Simulation summary

Formula, Method, Remark, Result
tetragonal InGaAs₂(112) [zincblende (110)] grown on tetragonal CaO₂(001), r2SCAN+rVV10 with HSE06 band edges, -, valence band offset (InGaAs₂ relative to CaO₂) 1.17 eV; conduction band offset (InGaAs₂ relative to CaO₂) -3.38 eV
P42/nmc HfO2(100) on Pnma YF3(010), r2SCAN+rVV10 with HSE06 band edges, -, valence band offset (HfO₂ relative to YF₃) 2.42 eV; conduction band offset (HfO₂ relative to YF₃) -1.59 eV
hexagonal PbI₂(0001) [4H polytype] grown on cubic BaSnO₃(110), r2SCAN+rVV10 with HSE06 band edges, -, valence band offset (PbI₂ relative to BaSnO₃) 2.08 eV; conduction band offset (PbI₂ relative to BaSnO₃) 1.70 eV
tetragonal K₂HgO₂(001) grown on cubic SrS(100), r2SCAN+rVV10 with HSE06 band edges, -, valence band offset (K₂HgO₂ relative to SrS) 0.258 eV; conduction band offset (K₂HgO₂ relative to SrS) 0.128 eV
"emplectite BiCuS₂(100) grown on trigonal AgScSe₂(101̄4), lattice match 2", r2SCAN+rVV10 with HSE06 band edges, -, valence band offset (BiCuS₂ relative to AgScSe₂) -0.331 eV; conduction band offset (BiCuS₂ relative to AgScSe₂) -0.480 eV
P-3m1 PtS2(0001) on P42/mnm TiO2(100), r2SCAN+rVV10 with HSE06 band edges, -, valence band offset (PtS₂ relative to TiO₂) 2.34 eV; conduction band offset (PtS₂ relative to TiO₂) 0.167 eV
C2/c LuNbO4(22-1) on Pmn21 Ag3AsS4(010), r2SCAN+rVV10 with HSE06 band edges, -, valence band offset (LuNbO₄ relative to Ag₃AsS₄) -1.94 eV; conduction band offset (LuNbO₄ relative to Ag₃AsS₄) 1.67 eV
cubic ScNiBi(110) grown on monoclinic ZrS₃(001), r2SCAN+rVV10 with HSE06 band edges, -, valence band offset (ScNiBi relative to ZrS₃) 1.69 eV; conduction band offset (ScNiBi relative to ZrS₃) -0.0722 eV
tetragonal ZnGa₂S₄(100) grown on cubic In₂O₃(100), r2SCAN+rVV10 with HSE06 band edges, -, valence band offset (ZnGa₂S₄ relative to In₂O₃) 0.419 eV; conduction band offset (ZnGa₂S₄ relative to In₂O₃) 1.39 eV
cubic GaAs(110) grown on orthorhombic MoO₃(100), r2SCAN+rVV10 with HSE06 band edges, -, valence band offset (GaAs relative to MoO₃) 2.95 eV; conduction band offset (GaAs relative to MoO₃) 1.05 eV
orthorhombic Ag₂BaSnSe₄(001) grown on cubic Rb₂PbCl₆(100), r2SCAN+rVV10 with HSE06 band edges, -, valence band offset (Ag₂BaSnSe₄ relative to Rb₂PbCl₆) 1.90 eV; conduction band offset (Ag₂BaSnSe₄ relative to Rb₂PbCl₆) 0.494 eV
rhombohedral CdCN₂(112̄0) grown on cubic CdTe(110), r2SCAN+rVV10 with HSE06 band edges, -, valence band offset (CdCN₂ relative to CdTe) -0.586 eV; conduction band offset (CdCN₂ relative to CdTe) 1.72 eV
monoclinic PaOBr₃(001) grown on cubic GaAs(110), r2SCAN+rVV10 with HSE06 band edges, -, valence band offset (PaOBr₃ relative to GaAs) -2.20 eV; conduction band offset (PaOBr₃ relative to GaAs) -0.705 eV
tetragonal PrSF(001) grown on cubic CaS(100), r2SCAN+rVV10 with HSE06 band edges, 4f levels left out, valence band offset (PrSF relative to CaS) 0.00530 eV; conduction band offset (PrSF relative to CaS) -1.31 eV
tetragonal AgLaOS(001) grown on β-Li₃Sb(100), r2SCAN+rVV10 with HSE06 band edges, -, valence band offset (AgLaOS relative to Li₃Sb) -1.46 eV; conduction band offset (AgLaOS relative to Li₃Sb) -0.0972 eV
Pm-3m SrTiO3(100) on I4/mmm Th2N2Te(102), r2SCAN+rVV10 with HSE06 band edges, -, valence band offset (SrTiO₃ relative to Th₂N₂Te) -2.62 eV; conduction band offset (SrTiO₃ relative to Th₂N₂Te) -1.33 eV
monoclinic YTaO₄(010) grown on cubic Ge(111), r2SCAN+rVV10 with HSE06 band edges, -, valence band offset (YTaO₄ relative to Ge) -4.78 eV; conduction band offset (YTaO₄ relative to Ge) 0.182 eV
tetragonal InGaSb₂(001) [zincblende (100)] grown on cubic BaSnO₃(100), r2SCAN+rVV10 with HSE06 band edges, -, valence band offset (InGaSb₂ relative to BaSnO₃) 3.02 eV
rhombohedral ZnTiO₃(101̄4) grown on orthorhombic GdAlO₃(100), r2SCAN+rVV10 with HSE06 band edges, 4f levels left out, valence band offset (ZnTiO₃ relative to GdAlO₃) -0.317 eV; conduction band offset (ZnTiO₃ relative to GdAlO₃) -2.39 eV
cation-ordered rock-salt Li₃NbO₄(110) grown on 2H delafossite AgAlO₂(101̄0), r2SCAN+rVV10 with HSE06 band edges, -, valence band offset (Li₃NbO₄ relative to AgAlO₂) -1.40 eV; conduction band offset (Li₃NbO₄ relative to AgAlO₂) 1.21 eV
monoclinic HfO₂(111̄) grown on cubic CsPbF₃(100), r2SCAN+rVV10 with HSE06 band edges, -, valence band offset (HfO₂ relative to CsPbF₃) -1.46 eV; conduction band offset (HfO₂ relative to CsPbF₃) 1.44 eV
"tetragonal BaWO₄(001) grown on cubic InP(110), lattice match 2", r2SCAN+rVV10 with HSE06 band edges, -, valence band offset (BaWO₄ relative to InP) -3.12 eV; conduction band offset (BaWO₄ relative to InP) 1.71 eV
cubic BaO(100) grown on orthorhombic SrBi₂Ta₂O₉(100), r2SCAN+rVV10 with HSE06 band edges, -, valence band offset (BaO relative to SrBi₂Ta₂O₉) 1.03 eV; conduction band offset (BaO relative to SrBi₂Ta₂O₉) 0.520 eV
cubic Ca₃SnO(100) grown on tetragonal NaMgAs(001), r2SCAN+rVV10 with HSE06 band edges, -, valence band offset (Ca₃SnO relative to NaMgAs) 1.41 eV; conduction band offset (Ca₃SnO relative to NaMgAs) -0.105 eV